Formula  Space group  System  Theory  Result
AlCu3  Cmmm  on the lattice of NiCu3  LDA  density of states within about 0.2 eV of the Fermi energy 0.276 states/eV per atom; average Fermi velocity 8.805 10⁵ m/s
Zr4RhCu  Cmmm, no. 65  -  HSE06  density of states within about 0.2 eV of the Fermi energy 0.438 states/eV per atom; Voigt–Reuss–Hill shear modulus 54.82 GPa; Hill Young's modulus EH 144.2 GPa; ν (Hill average) 0.315; speed of sound (longitudinal, polycrystalline) 5.155 km/s; polycrystalline transverse sound velocity 2.679 km/s